First-principles data

splitting of MoO(OH)Cl2* into MoOCl2* and OH* on the Mo5Si3(110) surface with silicon as the outermost layer by harmonic transition-state theory on r²SCAN+rVV10//rev-vdW-DF2 (remark: the same calculation in rev-vdW-DF2 missed its lab check on barriers; a bond is so stretched that an adsorbate may be little more than its pieces; the barrier may be far too high, as the path may not begin at the reactant's lowest pose; no saddle, as the path falls straight to the products) → log10(kf/s⁻¹) at 200 °C 7.4, log10(kf/s⁻¹) at 300 °C 8.2, log10(kf/s⁻¹) at 400 °C 8.8
the reaction CH2CCH* + O* → CH2CC* + OH* on Mo(111) by harmonic transition-state theory on rev-vdW-DF2 (remark: this method missed its lab check on barriers) → log10 of the forward rate constant in s⁻¹ at 200 °C, per site at unit coverages -0.5, log10 of the forward rate constant in s⁻¹ at 300 °C, per site at unit coverages 1.9, log10 of the forward rate constant in s⁻¹ at 400 °C, per site at unit coverages 3.6, log10 of the reverse rate coefficient in s⁻¹ per surface site at 300 °C, for unit coverages of the reacting species 4.0
CH2NH* dissociation to CHNH* + H* at the (111) surface of iridium by harmonic transition-state theory on r²SCAN+rVV10//rev-vdW-DF2 (remark: the same calculation in rev-vdW-DF2 missed its lab check on barriers; the saddle has no imaginary mode on a rigid slab) → log10(kf/s⁻¹) at 200 °C 7.3, log10(kf/s⁻¹) at 300 °C 8.4, log10(kf/s⁻¹) at 400 °C 9.2, log10 of the reverse rate coefficient in s⁻¹ per surface site at 300 °C, for unit coverages of the reacting species 4.4, log₁₀ of the surface reaction probability per collision from the gas phase at 300 °C 0.0
conversion of adsorbed C2H4 to 2 CH2 adsorbates on the (210) surface of TiSi (Si-terminated, axis order b < c < a) by harmonic transition-state theory on RPBE//rev-vdW-DF2 → log10(kf/s⁻¹) at 200 °C 0.3, log10(kf/s⁻¹) at 300 °C 2.5, log10(kf/s⁻¹) at 400 °C 4.1, log10 of the reverse rate coefficient in s⁻¹ per surface site at 300 °C, for unit coverages of the reacting species 0.6, log₁₀ of the surface reaction probability per collision from the gas phase at 300 °C -14.3
reaction Ru(cymene)(chd)* + O* → Ru(cyclo[CH2CHCHCHCHCH])(cymene)* + OH* on Ru(10-11), chd: 1,3-cyclohexadiene, cymene: p-cymene by harmonic transition-state theory on r²SCAN+rVV10//rev-vdW-DF2 (remark: the same calculation in rev-vdW-DF2 missed its lab check on barriers) → log10 of the forward rate constant in s⁻¹ at 200 °C, per site at unit coverages -6.4, log10 of the forward rate constant in s⁻¹ at 300 °C, per site at unit coverages -3.0, log10 of the forward rate constant in s⁻¹ at 400 °C, per site at unit coverages -0.6, log10 of the reverse rate coefficient in s⁻¹ per surface site at 300 °C, for unit coverages of the reacting species -32.1
the reaction BO* → B* + O* on Al-terminated γ-TiAl(110) by harmonic transition-state theory on optB88-vdW//rev-vdW-DF2 (remark: the same calculation in rev-vdW-DF2 missed its lab check on barriers) → log10(kf/s⁻¹) at 200 °C 3.4, log10(kf/s⁻¹) at 300 °C 5.0, log10(kf/s⁻¹) at 400 °C 6.1, log10 of the reverse rate coefficient in s⁻¹ per surface site at 300 °C, for unit coverages of the reacting species 2.1
Rh(CH2CHCH2)(CO)(ads) → Rh(CH2CHCH2)(ads) + CO(ads) on Rh(211) by harmonic transition-state theory on rev-vdW-DF2 (remark: this method missed its lab check on barriers; the saddle is mainly another motion than the bond's breaking) → log10(kf/s⁻¹) at 200 °C 8.5, log10(kf/s⁻¹) at 300 °C 9.2, log10(kf/s⁻¹) at 400 °C 9.7, log10 of the reverse rate coefficient in s⁻¹ per surface site at 300 °C, for unit coverages of the reacting species 8.5
reaction Ti(HBr)N* → TiN* + HBr* on N/Ti-terminated TiN(100) by harmonic transition-state theory on rev-vdW-DF2 (remark: this method missed its lab check on barriers; freeing the products takes more than this barrier; only an estimate, as no saddle converged; a reactant or product has no intact minimum) → log10(kf/s⁻¹) at 200 °C 10.0, log10(kf/s⁻¹) at 300 °C 10.4, log10(kf/s⁻¹) at 400 °C 10.7
cyclo[CH(SiI)CHCHCHCH]* → Cp(ads) + SiI* on the Si-terminated (10-12) surface of TaSi2 by harmonic transition-state theory on optB88-vdW//rev-vdW-DF2 (remark: the same calculation in rev-vdW-DF2 missed its lab check on barriers; only an estimate, as no saddle converged) → log10(kf/s⁻¹) at 200 °C 7.3, log10(kf/s⁻¹) at 300 °C 8.5, log10(kf/s⁻¹) at 400 °C 9.4, log10 of the reverse rate coefficient in s⁻¹ per surface site at 300 °C, for unit coverages of the reacting species 6.9
reaction W((CH3)3CN)* → W* + (CH3)3CN* on Si-terminated tetragonal WSi2(112) by harmonic transition-state theory on rev-vdW-DF2 (remark: this method missed its lab check on barriers; no saddle was found on the path) → log10(kf/s⁻¹) at 200 °C -1.9, log10(kf/s⁻¹) at 300 °C 0.7, log10(kf/s⁻¹) at 400 °C 2.4, log10 of the reverse rate coefficient in s⁻¹ per surface site at 300 °C, for unit coverages of the reacting species 9.5
surface decomposition of CH2N* to CH2* + N* on the Si termination of CoSi2(111) by harmonic transition-state theory on r²SCAN+rVV10//rev-vdW-DF2 (remark: the same calculation in rev-vdW-DF2 missed its lab check on barriers) → log10(kf/s⁻¹) at 200 °C -7.2, log10(kf/s⁻¹) at 300 °C -3.8, log10(kf/s⁻¹) at 400 °C -1.3
the reaction SiClN(CH3)2* → N(CH3)2* + SiCl* on Si-terminated C54-TiSi2(111) by harmonic transition-state theory on RPBE//rev-vdW-DF2 → log10(kf/s⁻¹) at 200 °C 6.5, log10(kf/s⁻¹) at 300 °C 7.6, log10(kf/s⁻¹) at 400 °C 8.3
decomposition CH3N(CH2)CCHN(CH2)CH2* → CH3N(CH)CCHN(CH2)CH2* + H* over Ni-terminated δ-Ni2Si(100), indexed with b < a < c by harmonic transition-state theory on optB88-vdW//rev-vdW-DF2 (remark: the same calculation in rev-vdW-DF2 missed its lab check on barriers) → log10(kf/s⁻¹) at 200 °C 7.3, log10(kf/s⁻¹) at 300 °C 8.3, log10(kf/s⁻¹) at 400 °C 8.9, log10 of the reverse rate coefficient in s⁻¹ per surface site at 300 °C, for unit coverages of the reacting species 10.0
dissociation of adsorbed AlH(Me-amd) into adsorbed AlH and adsorbed Me-amd on Al/Ir-terminated IrAl(110), Me-amd: N,N'-dimethylacetamidinate by harmonic transition-state theory on rev-vdW-DF2 (remark: this method missed its lab check on barriers; a bond is so stretched that an adsorbate may be little more than its pieces) → log10(kf/s⁻¹) at 200 °C -3.0, log10(kf/s⁻¹) at 300 °C -0.8, log10(kf/s⁻¹) at 400 °C 0.7
*NbBr5 + *SiI3 → *NbBr4 + *SiBrI3 on Si-terminated NbSi2(10-12) by harmonic transition-state theory on RPBE//rev-vdW-DF2 (remark: further bonds break past the saddle) → log10 of the forward rate constant in s⁻¹ at 200 °C, per site at unit coverages -0.7, log10 of the forward rate constant in s⁻¹ at 300 °C, per site at unit coverages 1.6, log10 of the forward rate constant in s⁻¹ at 400 °C, per site at unit coverages 3.3, log10 of the reverse rate coefficient in s⁻¹ per surface site at 300 °C, for unit coverages of the reacting species 2.9
*CH3C(CH3)NC(CH3)NC(CH2)CH2 + *O → *CH3C(CH2)NC(CH3)NC(CH2)CH2 + *OH on Cu(111) by harmonic transition-state theory on r²SCAN+rVV10//rev-vdW-DF2 (remark: the same calculation in rev-vdW-DF2 missed its lab check on barriers) → log10 of the forward rate constant in s⁻¹ at 200 °C, per site at unit coverages 11.1, log10 of the forward rate constant in s⁻¹ at 300 °C, per site at unit coverages 11.2, log10 of the forward rate constant in s⁻¹ at 400 °C, per site at unit coverages 11.2, log10 of the reverse rate coefficient in s⁻¹ per surface site at 300 °C, for unit coverages of the reacting species 5.7
BHBr* dissociation to BH* + Br* at the (110) surface of tungsten by harmonic transition-state theory on r²SCAN+rVV10//rev-vdW-DF2 (remark: the same calculation in rev-vdW-DF2 missed its lab check on barriers) → log10(kf/s⁻¹) at 200 °C 10.8, log10(kf/s⁻¹) at 300 °C 11.1, log10(kf/s⁻¹) at 400 °C 11.3, log10 of the reverse rate coefficient in s⁻¹ per surface site at 300 °C, for unit coverages of the reacting species 2.4
dissociation of adsorbed RhCl(CO) into adsorbed Rh(CO) and an adsorbed Cl atom on Si-terminated MnP-type RhSi(011) (axes b < a < c) by harmonic transition-state theory on RPBE//rev-vdW-DF2 → log10(kf/s⁻¹) at 200 °C 9.8, log10(kf/s⁻¹) at 300 °C 10.4, log10(kf/s⁻¹) at 400 °C 10.7, log10 of the reverse rate coefficient in s⁻¹ per surface site at 300 °C, for unit coverages of the reacting species 6.7
the reaction CHNH2* → CNH2* + H* on Al-terminated Al3Ta(110) by harmonic transition-state theory on rev-vdW-DF2 (remark: this method missed its lab check on barriers) → log10(kf/s⁻¹) at 200 °C 5.4, log10(kf/s⁻¹) at 300 °C 6.8, log10(kf/s⁻¹) at 400 °C 7.9, log10 of the reverse rate coefficient in s⁻¹ per surface site at 300 °C, for unit coverages of the reacting species 12.4
Ni–I bond scission of NiI* to Ni* + I* over the Si termination of NiSi2(111) by harmonic transition-state theory on optB88-vdW//rev-vdW-DF2 (remark: the same calculation in rev-vdW-DF2 missed its lab check on barriers) → log10(kf/s⁻¹) at 200 °C 7.5, log10(kf/s⁻¹) at 300 °C 8.3, log10(kf/s⁻¹) at 400 °C 8.9, log10 of the reverse rate coefficient in s⁻¹ per surface site at 300 °C, for unit coverages of the reacting species 8.9